Calculated properties

the gas-phase protolysis SnCl2F2 + HF → SnClF3 + HCl was studied in transition-state theory with Eckart tunneling on PBE0-D3(BJ)//ωB97X-D3(BJ) (remark: the same calculation in ωB97M-V missed its lab check on rates), where its log10 of the rate constant in cm³ molecule⁻¹ s⁻¹ (100 °C, high-pressure limit) equals -20.0, its log10 of the rate constant in cm³ molecule⁻¹ s⁻¹ (200 °C, high-pressure limit) equals -18.6, its log10 of the rate constant in cm³ molecule⁻¹ s⁻¹ (300 °C, high-pressure limit) equals -17.6 and its log10 of the rate constant in cm³ molecule⁻¹ s⁻¹ (400 °C, high-pressure limit) equals -16.9.